First-principles data

Formula, Symmetry, Case, Theory, Electronic DOS in a window of about ±0.4 eV centered on the Fermi energy [states/eV per atom]
Si2Ge5C, P3m1, "neutral C-on-Si antisite (C_Si) (next to 4 Ge), 32-atom supercell", GGA-PBEsol, 0.128
Nb3TaAs2P2, Pmm2, "substitutional S on the P site (S_P) (next to 6 Nb), 25% S doping", GGA-PBEsol, 0.304